compound & method & shortest bond from adsorbate Ru to surface Ru [Å] & shortest bond from adsorbate C to surface Ru [Å] & longest C-C bond length within the adsorbate [Å] & Ru-C bond length within the adsorbate [Å] \\
\hline
Ru(cyclo[C(C(CH3)2)CHCHC(CH3)CHCH]) adsorbed on Ru(10-11) & rev-vdW-DF2 & 2.31 & 2.16 & 1.53 & 2.12 \\